DFT results

clean RuAl(110), surface Ru atom (bonded to 6 Al and 4 Ru, and to 2 Cl of the adsorbate; 0.2 Å above the adsorbate-free surface's top heavy atom) beside reacted WCl6 (split into Cl4W (on Al and Ru) and 2 × Cl (on Al and Ru)), adsorbate coverage of 1.00 per nm²
functional: r2SCAN on r2SCAN+rVV10 geometries
remark: other products may be lower
Bader effective charge of ruthenium in the ground state: -1.19 e
Bader charge of Ru with the core hole (hole charge included): -1.10 e

dissociation of adsorbed CHOH into adsorbed COH and H on the Al/Ir-terminated IrAl(110) surface
functional: optB88-vdW//rev-vdW-DF2
remark: not checked against measurements
ΔEr (each adsorbed species calculated separately): -0.14 eV

NiAs-type NbS, relaxed using the r2SCAN functional
functional: r2SCAN with spin–orbit coupling
remark: the lattice has imaginary phonons at 295 K in one or more functionals
(ρ₀λ)_a, constant mean free path: 7.66 ×10⁻¹⁶ Ω m²
(ρ₀λ)_c, constant mean free path: 8.68 ×10⁻¹⁶ Ω m²
resistivity-mean free path product ρλ in the constant-λ approximation (from the orientationally averaged conductivity): 7.98 ×10⁻¹⁶ Ω m²

monoclinic-phase (001) HfO2 on top of a-SiO2, O atom (bonded to 1 H at 0.96 Å and 1 Si at 1.64 Å with an angle of 112°; bonded to the added H; 2.0 Å into the amorphous SiO2 from the interface) at interstitial H (charge +1; 2.2 Å into the amorphous SiO2 from the interface) in a stack
functional: HSE06
remark: one small model of the interface; includes a wider rearrangement of the stack
O IAO charge (ground state): -0.85 e

β-Si3N4(0001) slab capped with 6.0 NH2/nm² and 6.0 NH/nm², etch step (*N)2(*NH)SiF + HF(g) → (*N)2SiF2···*NH2 (HF adding across the Si-N back bond (to *NH); biaxially strained by +2%), supercell cross-section 1.56 nm²
functional: RPBE//r2SCAN+rVV10
remark: r2SCAN+rVV10 missed its lab check on barriers
E(TS) − E(adsorbed reactants): 1.37 eV
transition-state energy relative to the separated reactants: 1.10 eV
reverse barrier height: 0.41 eV

Ge(100)-(2×1), with one OH and one H on each dimer, and every OH on the same side of the row, reaction O-H* + WF6 → O-WF5* + HF (first ligand exchange), 1.28 nm² cell
functional: RPBE//r2SCAN+rVV10
remark: r2SCAN+rVV10 missed its lab check on barriers
surface reaction barrier from the adsorbed reactant, E_act: 0.66 eV
transition-state energy relative to the separated reactants: 1.06 eV
reverse barrier from the adsorbed products: 1.35 eV
effective energy barrier including the desorption step (largest climb from any state to any later state): 1.06 eV

In (I4/mmm, No. 139), body-centred tetragonal structure, in tension along [110], other stresses relaxed
functional: r2SCAN
remark: in r2SCAN the structure is unstable, or nearly so, even before it's strained; so low a stress is rough, and there may be a later peak
σ_true (tension, ε = 1%): 0.14 GPa
σ_true (tension, ε = 1.75%): 0.24 GPa
σ_true (tension, ε = 2.1%): 0.24 GPa
σ_true (tension, ε = 2.5%): 0.24 GPa

Rh (Fm-3m), free-standing 1.14 nm thick (100) film, 6 atomic layers, with 6.9 H atoms/nm² adsorbed in an ordered layer on the top face
functional: r2SCAN
remark: this method missed its lab check on elements' work functions
average work function of the top and bottom surfaces: 5.25 eV

low-density amorphous structure of InGaZnO4 at 4.75 grams per cubic centimetre, Ga atom (bonded to 4 O; 3.93 Å from the defect) at an O vacancy holding two H (charge 0; as two H on metals; the missing O was bonded to 1 In, 1 Ga and 1 Zn; nearest metals Ga at 2.0 Å, Zn at 2.2 Å, In at 2.2 Å, Ga at 3.0 Å and Zn at 3.7 Å)
functional: HSE06 on r2SCAN geometries
remark: such values missed their lab check; a learned potential made the glass
⁷¹Ga NMR quadrupolar coupling parameter C_Q: 28.3 MHz

pseudomorphic Co/V(100), film thickness of 3 monolayers
functional: r2SCAN+rVV10
remark: the slab's magnetism may be an artefact
work function Φ: 4.52 eV
min. distance, first deposited layer to substrate vanadium atoms: 2.52 Å
Bader partial charge per atom in the first layer: -0.49 e
magnitude of the Hirshfeld spin moment per top-layer atom: 2.13 μ_B
surface d-band center vs. EF, top layer: -2.04 eV

nickel substituting for a single rhodium atom 3.3 Å beneath the silicon-terminated (011) surface of RhSi in the MnP structure, indices refer to a cell with b < a < c
functional: rev-vdW-DF2
remark: this method missed its lab check on pure metals
ΔE_subst with ferromagnetic Ni(s) as source and Rh(s) as sink: 0.59 eV

regular network In-O bond near the interface of a-InGaZnO4 with an a-Al2O3 overlayer, 2.0 Å into the amorphous InGaZnO4 from interface 1, total charge 0, reaction: In-O + H2 → In-H + H-O
functional: HSE06
remark: one path at one site in one model; the bonds that change differ from those named; an end point may not be fully relaxed; not checked against measurements
initial-state energy, EIS, with the lone neutral site and H2 in the gas phase as the energy zero: 0.38 eV
relative energy of the transition state (zero: separated neutral site and H2 gas molecule): 1.10 eV
energy of the final state with respect to the neutral site plus free H2: -0.36 eV

aqueous cleavage of the In-N bond of [In(OH)3-NH2]⁻ (a cluster model of InN in an alkali) by HF with H3O⁺, reactants plus 3 explicit H2O, preformed etchant complex conc. 1 M, incoming group attaches to the metal first
functional: ωB97M-V/SMD//B3LYP-D4
remark: this method missed its lab check; includes the metal's uptake of water; the metal may hold too few waters
electronic energy ΔE of the prereaction complex referenced to the free reactants: -259.2 kJ mol⁻¹
electronic energy ΔE of the first TS (formation of the indium-fluorine bond) with the isolated reactants as zero: -234.0 kJ mol⁻¹
ΔEel of the intermediate vs. separated reactants (scissile bond intact, new non-aqua ligand on the metal): -264.1 kJ mol⁻¹
relative electronic energy of TS2 (In-N scission, separated reactants as zero): -215.2 kJ mol⁻¹
ΔE_elec of the product complex vs. separated reactants: -240.9 kJ mol⁻¹

gaseous GeF⁻, triplet, anion of: fluorogermylidyne radical
functional: r2SCAN-D4//ωB97X-D3(BJ)
remark: the singlet is spin-contaminated, so the true gap is probably about twice this
triplet-to-singlet electronic energy change: 0.20 eV

reaction MoOCl4* + SiCl3* → MoOCl3* + SiCl4* on Si-terminated hexagonal MoSi2(10-11)
functional: RPBE//rev-vdW-DF2
remark: this method puts whole depositions too far uphill
ΔEr (each adsorbed species calculated separately): -0.45 eV

an isolated pair of neutral Y and Sn atoms, lowest electronic state found, classical scattering by the repulsive part of the potential, by centre-of-mass energy
functional: scalar-relativistic LDA
remark: not checked against measurements
diffusion cross section at 100 eV: 5.33 Å²
diffusion cross section at 300 eV: 3.30 Å²
diffusion cross section at 1000 eV: 1.84 Å²
diffusion cross section at 3000 eV: 0.977 Å²

c-Si, molybdenum at a substitutional site, chemical potentials referenced to the elemental phases
functional: r2SCAN with HSE06 band edges
remark: not checked against measurements
formation energy with the Fermi level at midgap: 2.84 eV
ground-state defect charge for EF − EV = Eg/2: 0.00 e

interstitial H in amorphous In-Ga-Zn oxide (In:Ga:Zn = 1:4:1), 174-atom sample no. 8, Fermi level at the conduction band minimum, against ½H2
functional: HSE06
remark: a learned potential made the glass; not checked against measurements
min. E_f over sites (charge state +1): -0.72 eV
defect formation energy at the lowest-energy site (q = -1, only the hydride counted for q = -1): 0.44 eV

clean Cu2O(111) surface, ordered monolayer of the thiol C8H18S (R-SH → RS* + H*, R = octyl, H* on a surface anion), 3.23 × 10¹⁴ molecules/cm², 1 per cell
functional: rev-vdW-DF2
remark: a non-stoichiometric surface may be more stable; includes a rearrangement of the surface
number of gauche defects in the chains: 0 per cell
mean number of surface anchoring bonds: 2 per molecule
average S(molecule)–Cu(surface) bond distance: 2.19 Å

gaseous CoH(CO)2
functional: PBE0-D3(BJ)//ωB97X-D3(BJ)
remark: the singlet is spin-contaminated, so the true gap may be twice this
energy of the singlet state with respect to the triplet state: 39.0 kJ mol⁻¹

gaseous HfF4(NMe3)⁻, doublet, anion of: tetrafluoro(trimethylamine)hafnium
functional: ωB97X-D3(BJ)
remark: the ion is at best metastable
Hirshfeld partial charge on hafnium: 0.32 e
Hirshfeld net atomic charge on each fluorine: -0.34 e
Hirshfeld charge on the trimethylamine ligand: 0.05 e
Hf Hirshfeld spin population: 0.92
Hirshfeld spin population ρ_spin of each F: 0.01
Hirshfeld spin population on the trimethylamine ligand: 0.05

4H-SiC, interstitial oxygen neighboring interstitial oxygen, 4H polytype, charge +1, spin 1/2, about Cs symmetry, nucleus: Si with 2 O at 1.58 to 1.70 Å and 2 C at 1.78 Å, 2.61 Å from the atom with the most spin
functional: DD-PBE0 on HSE06 geometries
remark: this charge is never the stable one; the isotropic part lacks core polarization
A_iso(²⁹Si): -19.1 MHz
anisotropic part b of the silicon-29 hyperfine interaction (where A∥ = a + 2b): -5.46 MHz

clean (0001) facet of Ru, reaction Hf(NMe2)4 → C8H23HfN4* + H* (by C-H scission; Hf(NMe2)4 = tetrakis(dimethylamido)hafnium) at a full inhibitor layer of methoxytrimethylsilane (bound by SiMe3(OMe) → SiC4H11O* + ½ H2; 2.5 per nm²), less one molecule per cell,, simulation cell cross-section 1.57 nm²
functional: optB88-vdW//r2SCAN+rVV10
remark: not checked against measurements; no path to this product was searched; the inhibitors move aside, over an unknown barrier
reaction energy with the products still adsorbed, referenced to the separated reactants: -1.52 eV

quartz (SiO2) (P3221, No. 154), interstitial iridium, μ_tot(q = +2) = 1 μB, μ_tot(q = +1) = 2 μB, q = +1 in a metastable atomic configuration
functional: DD-r2SCAN
remark: a lower electronic state was found; such values missed their lab check
reorganisation energy λ for q = +2, starting at the q = +1 equilibrium geometry: 1.56 eV
Huang–Rhys factor for lattice relaxation after the charge-state change +1 → +2, evaluated in charge state +2: 51
effective vibrational energy ħΩ of the charge +2 state along the +2/+1 configuration coordinate: 25 meV
reorganisation energy λ for q = +1, starting at the q = +2 equilibrium geometry: 2.08 eV
Huang–Rhys factor for lattice relaxation after the charge-state change +2 → +1, evaluated in charge state +1: 98
effective vibrational energy ħΩ of the charge +1 state along the +2/+1 configuration coordinate: 18 meV